DFT results

Q: What does HSE06 give for V_C near SiO₂/4H-SiC on the polar (0001) and (000-1) faces (C-terminated (0001̄) 4H-SiC/SiO₂ interface 2, site 0.6 Å from it on the 4H-SiC side, bonded to 4 Si) (remark: one site in one model; the defect moves or rebonds away from this site; this method missed its lab check)?
A: The isotropic 29Si hyperfine parameter at the most spin-polarized atom in charge state +1 is -642.6 MHz.

Task: estimate the HSE06 result for a near-interface O vacancy with incorporated F in the Al₂O₃/Si(001) stack (0.2 Å into the amorphous Al2O3 from interface 1, the upper (001) face of Si against Al2O3) (remark: one site in one model; this method missed its lab check).
Answer: isotropic 29Si hyperfine parameter at the most spin-polarized atom in charge state 0 -570.5 MHz

Task: estimate the HSE06 result for a Si vacancy close to the SiO₂/strained Si₀.₇₅Ge₀.₂₅(001) interface (in-plane lattice constant of Si) (depth in Si₀.₇₅Ge₀.₂₅ = 3.3 Å relative to interface 2, first-shell neighbours 1×Ge, 3×Si) (remark: one site in one model; the defect moves or rebonds away from this site; this method missed its lab check).
Answer: isotropic 29Si hyperfine parameter at the most spin-polarized atom in charge state -1 -889.7 MHz

Task: estimate the HSE06 result for vacant N site near the junction of Si₃N₄ with the (111) surface of Si (d = 4.2 Å from interface 2 into a-Si₃N₄, local coordination 3 × Si) (remark: one site in one model; this method missed its lab check).
Answer: isotropic 29Si hyperfine parameter at the most spin-polarized atom in charge state 0 -794.0 MHz